With r2SCAN+rVV10, we obtain for OH on the (0001) surface of low quartz, α-SiO2, with 9.7 F per nm² (coverage 0.70 per nm², intact) a surface deformation energy of 0.06 eV, an adsorbate deformation energy of 0.00 eV, an adsorbate-slab interaction energy, excluding deformation energies of -0.35 eV, an adsorption energy contribution from nonlocal vdW correlation of -0.09 eV, an adsorption ΔZPE of 0.06 eV and a highest-frequency harmonic mode of the adsorbate of 3675 cm^-1.

Calculations on a Ga atom (bonded to 4 O; 3.09 Å from the defect) at an O vacancy holding one H (charge -1; as H on metal; the missing O was bonded to 3 Ga; nearest metals Ga at 1.6 Å, In at 2.2 Å, Ga at 2.3 Å, Ga at 2.9 Å and Ga at 3.4 Å) in a-InGaO (In:Ga = 1:2) with DFT (r2SCAN) (remark: such values missed their lab check; a learned potential made the glass; metals trap two of the electrons, and in HSE06 such forms are almost never as stable as charge +1) yield a ⁷¹Ga C_Q of 21.4 MHz and an EFG asymmetry parameter η of 0.77.

Calculations on the reaction Ru(EtCp)(dmpd)* → Ru(dmpd)* + (EtCp)* on Ru(10-15) precovered with 1.2 dmpd per nm² (1.69 nm² cell, dmpd: 2,4-dimethylpentadienyl) with r2SCAN+rVV10//rev-vdW-DF2 (remark: the same calculation in rev-vdW-DF2 missed its lab check on clean surfaces' barriers; the barrier may be far too high, as the path may not begin at the reactant's lowest pose) yield an E_TS − E_IS, with the adsorbed reactant as initial state of 0.72 eV and an apparent activation barrier, referenced to the gas-phase reactant of -1.97 eV.

With harmonic transition-state theory on rev-vdW-DF2, we obtain for the reaction SiH3CH3* → CH3* + SiH3* on Si-terminated NbSi2(10-12) precovered with 7.8 CH3 per nm² (1.53 nm² cell) (remark: this method missed its lab check on clean surfaces' barriers; the barrier may be far too high, as the path may not begin at the reactant's lowest pose; the surface itself rearranges; the layer rearranges into a higher form than its reference, and a lower one may exist; may include a further rebuilding of the surface; only an estimate, as no saddle converged) a log10(reaction probability per collision from the gas) at 300 °C, site blocking by the layer ignored of -15.0.

With LAK on r2SCAN geometries, we obtain for an In atom (bonded to 4 O; 3.92 Å from the defect) at interstitial H (charge -1; as H on metal; nearest metals In at 1.8 Å, In at 2.1 Å, In at 2.3 Å, In at 2.8 Å and In at 3.5 Å) in a-InGaO (In:Ga = 3:1) (remark: such values missed their lab check, which had only other elements; a learned potential made the glass; usually not the lowest form at this charge) a ¹¹⁵In quadrupolar coupling constant C_Q of -283 MHz.

With HSE06 on r2SCAN geometries, we obtain for an O atom (bonded to 3 In and 1 Zn; 3.09 Å from the defect) at an O vacancy (charge 0; the missing O was bonded to 1 In and 3 Zn; nearest metals Zn at 1.7 Å, Zn at 1.8 Å, In at 2.2 Å, Zn at 2.7 Å and In at 3.0 Å) in a-InZnO (In:Zn = 1:2) (remark: such values missed their lab check; a learned potential made the glass; it may ionize in a larger cell; includes a lasting rearrangement of the glass) a ¹⁷O NMR quadrupolar coupling parameter C_Q of -2.90 MHz.

With DFT (r2SCAN), we obtain for Be on B's site next to Si on B's site in h-BN (space group P63/mmc) (at the measured lattice, charge 0) (remark: such values missed their lab check, which had only other elements) an initial-state B 1s core-level binding-energy shift relative to the perfect crystal (single atom 3.4 Å from the defect center, highest value among 3 inequivalent sites at that distance) of 0.98 eV, an initial-state B 1s ΔBE referenced to the defect-free host (1 atom, distance to defect center 3.8 Å, algebraic minimum over 2 nonequivalent sites at that distance) of -0.77 eV, an initial-state B 1s core-level binding energy shift relative to the pristine crystal for an atom 3.8 Å from the defect center (higher value of 2 inequivalent site types at that distance) of 1.01 eV and a B 1s initial-state CLS (binding-energy scale, perfect-crystal reference) of one atom at a distance of 3.9 Å from the defect centre of 0.23 eV.

With HSE06 (partly with r2SCAN force constants) + T-matrix and Boltzmann transport, we obtain for iridium on the gallium site (Ir_Ga) in GaAs (gallium monoarsenide) (charge +1, 1 unpaired electron, no free-carrier scattering, 1e20 defects/cm³) (remark: the same calculation in r2SCAN missed its lab check on dopants that give free carriers; the defect's scattering is probably a little low; leaves out scattering by the defect's spin or reorientation; rough, as its electronic state depends on the k-points) an avg. phonon-defect relaxation rate 1/τ_def (f = 0.5 THz) of 2.0 ns⁻¹, an avg. phonon-defect relaxation rate 1/τ_def (f = 1 THz) of 420 ns⁻¹, an avg. phonon-defect relaxation rate 1/τ_def (f = 1.5 THz) of 79 ns⁻¹, an avg. phonon-defect relaxation rate 1/τ_def (f = 2 THz) of 78 ns⁻¹, an avg. phonon-defect relaxation rate 1/τ_def (f = 3 THz) of 55 ns⁻¹ and an avg. phonon-defect relaxation rate 1/τ_def (f = 4 THz) of 36 ns⁻¹.

Calculations on a C atom (bonded to 3 H and C; C-C 1.49 Å) of intact adsorbed acetylacetone (enol) on hydroxylated anatase TiO2(001), with 4.7 terminal OH per nm² (coverage 0.78 per nm²) with r2SCAN+rVV10 (remark: the real surface's full reconstruction is left out) yield a C–H bond length of 1.09 Å and a z coordinate relative to the highest non-hydrogen atom of the slab without adsorbate of 1.6 Å.

With DFT (r2SCAN), we obtain for the complex formed by nitrogen on the phosphorus site and silicon on the gallium site (N_P–Si_Ga) in GaP (gallium monophosphide) (charge -1, Cs symmetry, local vibrational mode: the 4th highest of 8, in a phonon gap) (remark: its lab check passed, but had no case like this) a harmonic vibrational frequency shift on substituting ³⁰Si for the defect's ²⁸Si of -2.1 cm^-1.

Calculations on TiAl (titanium monoaluminide) (space group P4/mmm) (L10 structure, in biaxial tension in (001), equal strains in the plane, free along its normal) with DFT (r2SCAN) (remark: run without spin, though a magnetic state lies lower at the highest stress) yield a perpendicular strain ε_⊥ at an in-plane biaxial strain of 0.8% of -0.8 %, a perpendicular strain ε_⊥ at an in-plane biaxial strain of 2% of -2.0 %, a perpendicular strain ε_⊥ at an in-plane biaxial strain of 4% of -4.4 % and a perpendicular strain ε_⊥ at an in-plane biaxial strain of 6% of -6.9 %.

With r2SCAN+rVV10 on rev-vdW-DF2 geometries, we obtain for an ordered monolayer of the sulfonic acid C6H6O3S (R-SO3H → RSO3* + H*, R = phenyl, H* on a surface anion) on bare hexagonal La2O3(0001) (3.74 molecules per nm², 2 per cell) (remark: not checked against measurements; includes a rearrangement of the surface) an energy change per molecule on reaction of the gas with the uncoated surface (negative if energy is released) of -3.15 eV.

Calculations on C on O's site next to N on O's site in HfO2 (space group Pca21) (charge 0, spin 1/2, on the O site with 4 Hf at a mean 2.18 Å and the O site with 4 Hf at a mean 2.18 Å, about C1 symmetry, nucleus: C with 1 N at 1.45 Å and 4 Hf at 2.18 to 2.57 Å, part of the defect and with the most spin) with r2SCAN on HSE06 geometries (remark: the electron may be partly the host's own; in a test radical the isotropic part was over 25% off the all-electron value) yield an A_iso(¹³C) of 90.8 MHz and a b(¹³C) (where A∥ = a + 2b) of 53.8 MHz.

Calculations on osmium on the zirconium site (Os_Zr) in m-zirconium(IV) oxide (charge -1, spin 1/2, about C1 symmetry, nucleus: Os with 6 O at 2.01 to 2.21 Å, part of the defect and with the most spin) with hybrid DFT (HSE06) yield a spin-up minus spin-down electron count in the atom's Voronoi cell of 0.821 electrons, a site-projected net spin of s character (PAW sphere) of 0.049 electrons, a site-projected net spin of p character (PAW sphere) of 0.006 electrons, a d contribution to the site's PAW-sphere spin magnetisation of 0.795 electrons and an atomic f spin population ρ_f (PAW sphere) of -0.003 electrons.

With PBEsol at r2SCAN's lattice, we obtain for the complex formed by a silicon antisite on the nitrogen site and titanium on the silicon site (Si_N–Ti_Si) in β-trisilicon tetranitride (charge +2, Cs symmetry, local vibrational mode: the 2nd highest of 2, mostly of atoms other than the defect's Si, in a phonon gap) (remark: its lab check passed, but had no case like this; the ground state's spin is unsure; may lie within the host's longitudinal optical band) a vibrational frequency in the harmonic approximation of 760 cm^-1.

Calculations on an adatom of Cl on free-standing monolayer WSe2 (2H) under 2% biaxial compression with r2SCAN+rVV10 (remark: not checked against measurements) yield a binding energy of the free neutral atom to the sheet (positive if bound) of 0.98 eV.